Calculated properties

Calculations on a Ga atom (neighbours O at 1.81, 1.82, 1.83 and 1.88 Å; nearest metal Zn at 3.12 Å; 2.46 Å from the defect) at interstitial H (charge +1; as a hydroxyl; nearest metals Zn at 2.5 Å, Ga at 2.5 Å, Ga at 2.5 Å, Ga at 2.6 Å and Zn at 2.8 Å) in amorphous gallium-zinc oxide (1:1 Ga:Zn) with r2SCAN meta-GGA (remark: such values missed their lab check; a learned potential made the glass; includes a lasting rearrangement of the glass) yield a quadrupole coupling C_Q of ⁷¹Ga of -8.2 MHz and a field-gradient asymmetry η of 0.58.
With r2SCAN+rVV10, we obtain for magnesium and tin co-doped GaN, hexagonal BN-like polymorph with planarity enforced, 4.17% and 4.17% of cation sites respectively (stress-free, Ga44Mg2Sn2N48 SQS supercell, one configuration) a mean Bader charge of Ga of 1.70 e, a mean Bader charge of Mg of 1.71 e, a mean Bader charge of Sn of 2.16 e and a mean Bader charge of N of -1.72 e.